First-principles data

* amorphous Si3N4 with 4.3 NH2 and 4.3 NH per nm², reaction [C4H7O2]* + HfCl4 → Cl* + [C4H7O2]HfCl3 at a full inhibitor layer of butanoic acid (bound by nPrCOOH + NH2* → C4H7O2* + NH3; 4.3 per nm²), less one molecule per cell,, 1.16 nm² cell: rev-vdW-DF2//r2SCAN+rVV10 (remark: not checked against measurements; an unconfirmed saddle; its edge-sharing tetrahedra may be unusually reactive; one patch of a glass that a learned potential made; the slab has a lower form) transition-state energy (relative to the separated reactants) 0.57 eV, activation barrier (from the adsorbed state) 1.80 eV
* bare ruthenium(0001), reaction HfI4 → HfI3* + I* at a full inhibitor layer of butylphosphonic acid (bound by BuPO3H2 → PC4H10O3* + ½ H2; 5.7 per nm²), 1.57 nm² surface unit cell: r2SCAN+rVV10 (remark: not checked against measurements; from a constrained structure, not a true saddle; the inhibitors move aside, over an unknown barrier; the reference layer relaxed to a lower form) transition-state energy (relative to the separated reactants) 5.85 eV, activation barrier (from the adsorbed state) 6.37 eV, shift of the transition-state energy by the inhibitor (inhibited less uninhibited surface, each at its best site) 11.42 eV
* amorphous HfO2 with 6.7 OH per nm², reaction [C4H9O3P]H* + Ru(EtCp)2 → [C4H9O3P]Ru(EtCp)* + EtCpH (Ru(EtCp)2 = bis(ethylcyclopentadienyl)ruthenium) at a full inhibitor layer of butylphosphonic acid (bound by BuPO3H2 + OH* → PC4H10O3* + H2O; 3.3 per nm²), less one molecule per cell,, 1.19 nm² cell: rev-vdW-DF2//r2SCAN+rVV10 (remark: not checked against measurements; from a constrained structure, not a true saddle; one patch of a glass that a learned potential made) transition-state energy (relative to the separated reactants) 1.62 eV, activation barrier (from the adsorbed state) 2.78 eV
* amorphous SiO2 with 4.1 OH per nm², reaction O-[C5H13O2Si]* + HfCl4 → O-HfCl3* + [C5H13O2Si]Cl at a full inhibitor layer of trimethoxy(propyl)silane (bound by Si(nPr)(OMe)3 + H* → SiC5H13O2* + CH4O; 2.8 per nm²), 1.45 nm² cell: ωB97M-V//r2SCAN+rVV10 (remark: not checked against measurements; one patch of a glass that a learned potential made; the slab has a lower form) transition-state energy (relative to the separated reactants) 1.48 eV, activation barrier (from the adsorbed state) 2.54 eV, reaction energy (from the separated reactants to the separated products) -0.11 eV
* a-Al₂O₃ slab with 7.2 surface OH per nm², reaction O-[C3H9Si]* + MoO2Cl2 → O-MoOCl2(O[C3H9Si])* at a full inhibitor layer of (dimethylamino)trimethylsilane (bound by SiMe3(NMe2) + H* → SiC3H9* + C2H7N; 2.7 per nm²), less one molecule per cell,, 1.11 nm² surface unit cell: optB88-vdW//r2SCAN+rVV10 (remark: not checked against measurements; from a constrained structure, not a true saddle; one patch of a glass that a learned potential made; the slab has a lower form) transition-state energy (relative to the separated reactants) 0.16 eV, activation barrier (from the adsorbed state) 1.64 eV
* bare tungsten(110), reaction HfCp(NMe2)3 → C11H22HfN3* + H* (by C-H scission; HfCp(NMe2)3 = (cyclopentadienyl)tris(dimethylamido)hafnium) at a full inhibitor layer of methanesulfonic acid (bound by MeSO3H → CH3SO3* + ½ H2; 6.1 per nm²), 1.48 nm² surface unit cell: rev-vdW-DF2//r2SCAN+rVV10 (remark: not checked against measurements; an inhibitor lifts off the surface, over an unknown barrier; an unconfirmed saddle; includes a rearrangement of the surface; the inhibitors move aside, over an unknown barrier) transition-state energy (relative to the separated reactants) 0.64 eV, activation barrier (from the adsorbed state) 1.37 eV, shift of the transition-state energy by the inhibitor (inhibited less uninhibited surface, each at its best site) 3.31 eV
* hydroxylated monoclinic ZrO2(-111), with 4.5 bridging OH per nm², reaction O-H* + Hf(NMe2)4 → O-Hf(NMe2)3* + HNMe2 (Hf(NMe2)4 = tetrakis(dimethylamido)hafnium) at a full inhibitor layer of (dimethylamino)trimethylsilane (bound by SiMe3(NMe2) + H* → SiC3H9* + C2H7N; 3.0 per nm²), 1.33 nm² cell: r2SCAN+rVV10 (remark: not checked against measurements; from a constrained structure, not a true saddle) transition-state energy (relative to the separated reactants) 3.12 eV, activation barrier (from the adsorbed state) 3.82 eV, shift of the transition-state energy by the inhibitor (inhibited less uninhibited surface, each at its best site) 5.60 eV
* bare (100) face of TiN, reaction [C5H9O2]* + Ru(EtCp)2 → EtCp* + [C5H9O2]Ru(EtCp)* (Ru(EtCp)2 = bis(ethylcyclopentadienyl)ruthenium) at a full inhibitor layer of pivalic acid (bound by tBuCOOH → C5H9O2* + ½ H2; 3.9 per nm²), 1.78 nm² surface unit cell: r2SCAN+rVV10 (remark: not checked against measurements; from a constrained structure, not a true saddle; the reference layer relaxed to a lower form) transition-state energy (relative to the separated reactants) 9.70 eV
* amorphous-phase HfSiO₄, reaction Hf-O + HCl → Hf-Cl + H-O of one molecule with one Hf-O bond, average of 2 typical bonds: r2SCAN+rVV10 (remark: barely checked against measurements; a learned potential made the glass; probably about 0.2 eV too low, to judge by coupled cluster on molecules; the search is unsure in glasses with a metal; many such bonds gave no path; the molecule may have easier ways to react; at some sites the attacked bond doesn't fully break) transition-state energy (relative to the free gas and the empty glass) 0.71 eV
* bare molybdenum(110), reaction RuCp2 → Ru(C5H5)* + C5H5* (RuCp2 = bis(cyclopentadienyl)ruthenium), 1.12 nm² surface unit cell: optB88-vdW//r2SCAN+rVV10 (remark: r2SCAN+rVV10 missed its lab check on barriers; a higher saddle may lie on the way; crowded by its periodic images) transition-state energy (relative to the separated reactants) -2.50 eV
* bare copper(111), reaction [C2H3O2]* + HfCp2Cl2 → Cl* + [C2H3O2]Hf(C5H5)2Cl* (HfCp2Cl2 = dichlorobis(cyclopentadienyl)hafnium) at a full inhibitor layer of acetic acid (bound by AcOH → C2H3O2* + ½ H2; 6.7 per nm²), 1.48 nm² surface unit cell: r2SCAN+rVV10 (remark: not checked against measurements; a higher saddle may lie on the way; a surface atom is drawn up, over an unknown barrier; an unconfirmed saddle) transition-state energy (relative to the separated reactants) 0.91 eV, activation barrier (from the adsorbed state) 1.33 eV